Calculated properties

r²SCAN predicts that Nb₅W₃ (P4/mmm, no. 123) has a states at the Fermi level of 0.85 per eV per atom.

r²SCAN predicts that CaMg14Al (Amm2) has a states at the Fermi level of 0.44 per eV per atom.

r²SCAN gives Au₂Pd₂Ti (P2₁/m, no. 11) a states at the Fermi level of 0.59 per eV per atom.

r²SCAN predicts that Ag₄Mg₄Zn₃ (I4/mmm, no. 139) has a states at the Fermi level of 0.27 per eV per atom.

r²SCAN gives Cu₂PtSc (Pmmn, no. 59) a states at the Fermi level of 0.40 per eV per atom.

r²SCAN gives Ba2AuZn3Ge4 (P-4m2) a states at the Fermi level of 0.31 per eV per atom.

r²SCAN gives B₄Ce₂Ni₅ (C2/m, no. 12) a states at the Fermi level of 0.69 per eV per atom.

r²SCAN predicts that AgAlCa₂ (P4/mmm, no. 123) has a states at the Fermi level of 0.60 per eV per atom.

r²SCAN gives Ce₃Ga₂Ni₂ (Pbcm, no. 57) a states at the Fermi level of 1.30 per eV per atom.

r²SCAN gives Ga₄Ru₅V (P4/mmm, no. 123) a states at the Fermi level of 0.58 per eV per atom.

r²SCAN predicts that Sc3RuGa2AlGe2 (Amm2) has a states at the Fermi level of 0.24 per eV per atom.

r²SCAN predicts that Ag₃MnSc₄ (P4/mmm, no. 123) has a states at the Fermi level of 0.86 per eV per atom.